First-principles data

At the r²SCAN+U level, tetragonal Co2Sc2O7 in I41/a, no. 88 shows an elastic constant (C16) of 0.6 GPa.